Computed values

compound, system, method, length of the new P-Si bond in the product [Å], length of the new H-Si bond in the product [Å]
adatom-reconstructed clean Si(111)-2×2, "reaction PH2C(CH3)3(g) → PHC(CH3)3* + H* (dissociative adsorption; PHC(CH3)3 goes to the Si rest atom and H to the Si adatom) at an adatom and the nearest rest atom (bare Si and bare Si), 1.54 nm² surface cell", r2SCAN+rVV10, 2.27, 1.50